{"compound": "BiHf2O3F5", "space_group": "Cm", "method": "HSE06 hybrid DFT", "calculated smallest direct gap [eV]": 4.62, "volumetric mass density [g cm⁻³]": 9.08, "energy relative to the most stable decomposition products [meV atom⁻¹]": 156}
{"compound": "BaHgOSe", "space_group": "P63mc", "method": "r2SCAN+rVV10", "ΔEf [eV/atom]": -1.60}
{"compound": "Rb2LiLuF6", "space_group": "P63mc", "method": "HSE06 hybrid DFT", "calculated smallest direct gap [eV]": 8.59, "volumetric mass density [g cm⁻³]": 4.66, "energy relative to the most stable decomposition products [meV atom⁻¹]": 29}
{"compound": "ScOCl", "space_group": "Pmmn", "method": "diffusion Monte Carlo on cohesion (with LDA's fixed nodes, against r2SCAN)", "DMC correction to the cohesive energy [eV/atom]": 0.03}
{"compound": "Cs2Li2Al3Cl13", "space_group": "P1", "method": "r2SCAN+rVV10", "mean atomic volume [Å³/atom]": 26.8}
{"compound": "MS2-LiB", "space_group": "P63/mmc", "method": "anisotropic Eliashberg theory in PBEsol", "anisotropic Eliashberg Tc [K]": 11.8}
{"compound": "Na4Ni5O10", "space_group": "C2/m", "method": "r2SCAN+U", "volumetric mass density [g cm⁻³]": 4.71, "energy relative to the most stable decomposition products [meV atom⁻¹]": 22}
{"compound": "Li3YSb2", "space_group": "P-3m1", "system": "no spin", "method": "DFT (PBE)", "ΔEf [eV/atom]": -0.84}
{"compound": "BaTm2NiO5", "space_group": "Immm", "method": "DFT (PBE)", "remark": "4f moments left out", "largest atomic magnetic moment [μB]": 1.38, "magnetization [T]": 0.00, "E(lowest non-FM order) − E(FM) [meV per magnetic atom]": -148}
{"compound": "BaYTa2N5", "space_group": "P4/mmm", "method": "r2SCAN meta-GGA", "volumetric mass density [g cm⁻³]": 8.68, "cohesive energy Ec [eV/atom]": 6.60, "D(EF) [per eV per atom]": 0.06}
{"compound": "KAs", "space_group": "P212121", "method": "r2SCAN+rVV10", "modulus of rigidity [GPa]": 9, "elastic modulus (E) [GPa]": 25}
{"compound": "Os2ZrSi", "space_group": "Fm-3m", "method": "DFT (PBE)", "ΔEf [eV/atom]": -0.37}
{"compound": "CaHBr", "space_group": "P4/nmm", "method": "DFT (PBE)", "volumetric mass density [g cm⁻³]": 3.01, "energy relative to the most stable decomposition products [meV atom⁻¹]": -28, "cohesive energy Ec [eV/atom]": 3.20, "measured": "density 3.38 g/cm³ (PbClF type, 298 K)"}
{"compound": "Cs2TaI7", "space_group": "Fm-3m", "method": "r2SCAN+rVV10", "net magnetic moment μ [Bohr magnetons per atom]": 0.00}
{"compound": "Rb3La2Ta3O12", "space_group": "R-3m", "method": "HSE06 hybrid DFT", "calculated energy gap [eV]": 4.22}
{"compound": "Ba2TaMoO6", "space_group": "P-3m1", "method": "r2SCAN meta-GGA", "net magnetic moment μ [Bohr magnetons per atom]": 0.00}